Computed values

crystal, space group, method, volume per atom [Å3/atom]
CuAuO₂, R-3m, r2SCAN, 14.2
Mo₂Fe₂N, P4/mmm, MACE-MPA-0 (machine-learned potential), 12.0